First-principles data

B3LYP-D4/C-PCM with no outer waters predicts that [VO(C₆H₅O₇)(H₂O)₂]⁻(aq) (distorted octahedral, doublet, ligand bound by 1 alcohol O and 2 carboxyl O, protonated at carboxyl O; ligand, in any protonation state: citrate) has a bond length from V to the ligand's alcohol O of 1.916 Å, a shortest bond length from V to the ligand's carboxyl O of 1.985 Å, a longest bond length from V to the ligand's carboxyl O of 2.166 Å, a bond length from V to oxo of 1.607 Å and a bond length from V to water of 2.129 Å.